Task: estimate the HISS result for PdNiSn₂ (P4/mmm).
Answer: DOS near EF (about ±0.2 eV) 0.360 states/eV per atom and mean magnitude of the group velocity on the Fermi surface 8.053 10⁵ m/s

Task: estimate the TM result for SrPt₃Ga₂ (P6/mmm).
Answer: DOS near EF (about ±0.2 eV) 0.254 states/eV per atom

Q: What does GGA-PBEsol give for CMo₂ (P3̄m1) (under biaxial strain of -1.5% in the (101̄0) plane)?
A: The DOS near EF (about ±0.2 eV) is 0.455 states/eV per atom, the mean magnitude of the group velocity on the Fermi surface is 6.554 10⁵ m/s, the total energy per atom referenced to zero strain is 10.24 meV/atom and the average in-plane stress (tensile positive) is -9.169 GPa.

Task: estimate the GGA-PBEsol result for MoSeTe (P3̄m1).
Answer: DOS near EF (about ±0.2 eV) 0.477 states/eV per atom

Q: What does GGA-PBEsol give for ZrAgAl (P6̄m2) (uniaxial strain ε = +0.75% along [0001])?
A: The DOS near EF (about ±0.2 eV) is 0.693 states/eV per atom, the mean magnitude of the group velocity on the Fermi surface is 3.596 10⁵ m/s, the total energy per atom referenced to zero strain is 0.046 meV/atom and the tension-positive uniaxial stress is 0.588 GPa.

Task: estimate the r2SCAN+rVV10 result for TaAgAl (Imma).
Answer: DOS near EF (about ±0.2 eV) 0.466 states/eV per atom

Task: estimate the HSE result for Ta₂W₄Mo (R3̄m).
Answer: DOS near EF (about ±0.2 eV) 0.295 states/eV per atom, arithmetic mean of the Voigt and Reuss shear moduli 134.6 GPa, Young's modulus (Voigt–Reuss–Hill average) 349.5 GPa, elastic constant C11 461.0 GPa, elastic constant C12 193.5 GPa and elastic constant C13 217.8 GPa

Task: estimate the HSE result for W₄VC₅ (P6̄m2).
Answer: DOS near EF (about ±0.2 eV) 0.217 states/eV per atom